We ran r2SCAN meta-GGA on cubic TaBe2 (space group Fd-3m) and found that its net spin moment is 0.00 μ_B/atom.
When rhombohedral NpB3 (space group R-3m) is calculated with DFT (PBE), the net spin moment is 0.00 μ_B/atom.